First-principles data

Compound  System  Method  Remark  Base-10 logarithm of the reaction probability per incident gas molecule at 300 °C, if not blocked by the layer
formation of CH<sub>2</sub>* and O* from HCHO* on the Ir(111) slab with EtCp preadsorbed at a surface density of 1.9 nm⁻²  1.61 nm² cell  harmonic transition-state theory on RPBE//rev-vdW-DF2  any barrier to entering the layer is left out  -14.7
reaction Ru(acac)3* → Ru(CH<sub>3</sub>C(O)CHC(CH<sub>2</sub>)O)(acac)2* + H* on Ru(0001) precovered with 5.0 CH<sub>3</sub> per nm²  1.59 nm² cell, acac: acetylacetonate  harmonic transition-state theory on optB88-vdW//rev-vdW-DF2  the same calculation in rev-vdW-DF2 missed its lab check on clean surfaces' barriers; any barrier to entering the layer is left out; may be too fast, as any rise to the separated fragments isn't counted  0.0
reaction Mo((CH3)3CN)2Cl2* → Mo((CH3)3CN)2Cl* + Cl* on Mo(110) precovered with 5.7 CH3 per nm²  1.75 nm² cell  harmonic transition-state theory on RPBE//rev-vdW-DF2  the saddle has no imaginary mode on a rigid slab; may be too fast, as any rise to the separated fragments isn't counted  -24.6
reaction Rh(C2H4)2(acac)* → Rh(C2H4)2* + acac* on Rh(211) precovered with 7.9 NH per nm²  1.78 nm² cell, acac: acetylacetonate  harmonic transition-state theory on RPBE//rev-vdW-DF2  may be too fast, as any rise to the separated fragments isn't counted  -27.6